Compound  Space group  System  lab value  Method  Remark  Calculated band gap [eV]
B4 zinc oxide  -  +1.6% biaxial strain in the (11-20) plane, other dimensions held  unstrained ZnO (wurtzite, P63mc): band gap = 3.35 eV (300 K, direct)  DD-r2SCANH  -  2.58
calcium titanate  R$\bar{3}$  -  CaTiO3 (Pnma): band gap = 3.49 eV  LDA (VWN)  -  3.65
TcNiPdSe6  P312  -  -  DFT-HSE06  -  0.00
sulfur  Cmcm  -  S (orthorhombic, Fddd): band gap = 2.6 eV  HSE06+D3  -  2.05
Hf4CN3  Cmmm  -  -  r2SCAN+SOC  -  0.00
BaScAu$_2$  P4/mmm  -  -  LAK  -  0.00
CdZnTe2  Pmc21  +3% shear strain between [100] and [001]  -  PBE0  -  2.44
CsLiMgO$_2$  C2/m  -  -  AM05  -  3.53
MgAgAs-type ScAuSn  -  at 2 GPa  -  HSEsol  -  0.31
La$_3$Tl$_3$S$_3$TeSe$_2$  Cm  -  -  rev-vdW-DF2  -  1.60
silicon carbide  P6$_3$/mmc  -  SiC (6H, P63mc): band gap = 2.9 eV  TPSS  -  0.00
silver(I) fluoride  P6$_3$/mmc  -2.4% biaxial strain in the (0001) plane  unstrained AgF (rocksalt, Fm-3m): band gap = 2.8 eV (indirect)  DFT-HSE06  doubtful: it relaxed to a cell whose proportions differ from the given one's by over 8%  1.56
WMoSiGe3  Cm  +1% uniaxial strain along [100], other dimensions held  -  HSEsol  -  0.00
AgCuPS$_4$  I$\bar{4}$  -1.5% biaxial strain in the (001) plane  -  DFT-HSE06  -  0.00
ordered Sc$_{0.5}$Al$_{0.5}$N  Pmc2$_1$  +0.75% uniaxial strain along [010]  -  DD-r2SCANH  -  3.14
Ba2LaRuO6  R-3  +2% uniaxial strain along [11-20]  -  WC  not the ground state; doubtful: the gap is so narrow that the bands may be crossed or inverted  0.06